First-principles data

orthorhombic In2GaP2Sb in Imm2 by mBEEF -> directionally averaged hole effective mass (harmonic mean) 0.119 m_e
Al3PAs2 in C2 by r2SCAN+rVV10 -> directionally averaged hole effective mass (harmonic mean) 0.298 m_e